Calculated properties

elementary step Si2H6* → SiH3SiH2* + H* on Cl-covered Mo(110) with 5.3 preadsorbed Cl atoms per nm², periodic surface cell of 1.12 square nanometres by harmonic transition-state theory on RPBE//rev-vdW-DF2 → log10(reaction probability per collision from the gas) at 300 °C, site blocking by the layer ignored 0.0
elementary step BH3* → BH2* + H* on F-covered Ir(111) with 7.8 preadsorbed F atoms per nm², periodic surface cell of 1.03 square nanometres by harmonic transition-state theory on optB88-vdW//rev-vdW-DF2 (remark: the same calculation in rev-vdW-DF2 missed its lab check on clean surfaces' barriers; any barrier to entering the layer is left out; no saddle was found on the path) → log10(reaction probability per collision from the gas) at 300 °C, site blocking by the layer ignored 0.0
the reaction C2H4* → CH2CH* + H* on Rh(111) precovered with 4.0 CH per nm², 1.01 nm² cell by harmonic transition-state theory on rev-vdW-DF2 (remark: this method missed its lab check on clean surfaces' barriers; any barrier to entering the layer is left out) → log10(reaction probability per collision from the gas) at 300 °C, site blocking by the layer ignored 0.0
reaction Si3H8* → SiH3SiH2* + SiH3* on Mo/Si-terminated tetragonal MoSi2(110) by harmonic transition-state theory on optB88-vdW//rev-vdW-DF2 (remark: the same calculation in rev-vdW-DF2 missed its lab check on barriers; it probably has a faster way to split) → log10 of the reaction probability per incident gas molecule at 300 °C 0.0
reaction Al(CH3CH(CH2)CH3)3* → Al(CH3CH(CH2)CH3)2* + CH3CH(CH2)CH3* on Al-terminated θ-CuAl2(001) precovered with 15.9 Al per nm², periodic surface cell of 1.83 square nanometres by harmonic transition-state theory on optB88-vdW//rev-vdW-DF2 (remark: the same calculation in rev-vdW-DF2 missed its lab check on clean surfaces' barriers; the surface itself rearranges; no saddle was found on the path; may be too fast, as any rise to the separated fragments isn't counted) → log10 of the reaction probability per incident gas molecule at 300 °C 0.0
the reaction Ru(C6H6)(chd)* → Ru(cyclo[CCHCHCHCHCH])(chd)* + H* on Ru(0001) precovered with 5.0 O per nm², 1.59 nm² cell, chd: 1,3-cyclohexadiene by harmonic transition-state theory on rev-vdW-DF2 (remark: this method missed its lab check on clean surfaces' barriers; any barrier to entering the layer is left out; may be too fast, as any rise to the separated fragments isn't counted) → log10(reaction probability per collision from the gas) at 300 °C, site blocking by the layer ignored 0.0
the reaction Ni(acac)2* → Ni(CH3C(O)CC(CH3)O)(acac)* + H* on Al/Ni-terminated NiAl(110) precovered with 2.4 CH3 per nm², 1.64 nm² cell, acac: acetylacetonate by harmonic transition-state theory on rev-vdW-DF2 (remark: this method missed its lab check on clean surfaces' barriers; any barrier to entering the layer is left out; may be too fast, as any rise to the separated fragments isn't counted) → log10(reaction probability per collision from the gas) at 300 °C, site blocking by the layer ignored -6.2
elementary step N2H4* → NH2NH* + H* at the Hf/N-terminated (100) surface of HfN by harmonic transition-state theory on RPBE//rev-vdW-DF2 (remark: the barrier may be too low, as DFT didn't follow the whole path) → log10 of the reaction probability per incident gas molecule at 300 °C -4.7